Computed values

GGA-PBEsol predicts that SnSi5Ge6 (Cm) has a ΔH_f of 0.04 eV/atom.
GGA-PBEsol predicts that AuCoAs (P-62m) (at 2.5 GPa) has a net spin moment of 0.29 Bohr magnetons per atom.